Computed values

vdW-DF2 run on (110)-oriented BaPdSb2Zn surface in P4/nmm, film 9.5 angstroms in thickness finished: electron work function = 3.41 eV